DFT results

| Crystal | Space group | Case | Method | Calculated E$_g$ [eV] |
|---|---|---|---|---|
| LaSn2Ge2 | P-3m1 | on the lattice of LaGa2Ge2 | DFT (LDA) | 0.0 |